Simulation summary

Calculations on RbGeBr3 (P21/m, No. 11) with DD-RSH-CAM with spin-orbit coupling yield a theoretical excess of the least direct gap over the band gap by DD-RSH-CAM of 0.12 eV.
With DD-RSH-CAM with spin-orbit coupling, we obtain for BiSbBr6 (R3, No. 146) a theoretical excess of the least direct gap over the band gap by DD-RSH-CAM of 0.04 eV.
Calculations on PbCdBr3 (R-3) with DD-RSH-CAM with spin-orbit coupling yield a theoretical excess of the least direct gap over the band gap by DD-RSH-CAM of 0.06 eV.
With DD-RSH-CAM with spin-orbit coupling, we obtain for defect chalcopyrite HgAl2Se4 a theoretical excess of the least direct gap over the band gap by DD-RSH-CAM of 0.00 eV.
With DD-RSH-CAM with spin-orbit coupling, we obtain for Al2TeO6 (P42/mnm) a theoretical excess of the least direct gap over the band gap by DD-RSH-CAM of 0.00 eV.
Calculations on CaI2 (P-3m1, No. 164) with DD-RSH-CAM with spin-orbit coupling yield a theoretical excess of the least direct gap over the band gap by DD-RSH-CAM of 0.60 eV.
Calculations on KB3Cl3 (R-3, No. 148) with DD-RSH-CAM yield a theoretical excess of the least direct gap over the band gap by DD-RSH-CAM of 0.15 eV.
Calculations on ZrPtGe (F-43m, No. 216) with DD-RSH-CAM with spin-orbit coupling yield a theoretical excess of the least direct gap over the band gap by DD-RSH-CAM of 0.85 eV.